Computed values

When an O atom (bonded to 2 In and 1 Ga; 3.16 Å from the defect) at interstitial H (charge -1; as a hydroxyl; nearest metals Zn at 2.3 Å, In at 2.5 Å, In at 2.6 Å, In at 3.0 Å and Ga at 3.5 Å) in amorphous InGaZnO4 of low density (5.53 g/cm³) is calculated with LAK on r²SCAN geometries (remark: such values missed their lab check; a learned potential made the glass; metals trap two of the electrons, and in HSE06 such forms are almost never as stable as charge +1; includes a lasting rearrangement of the glass), the quadrupole coupling C_Q of ¹⁷O is 3.94 MHz.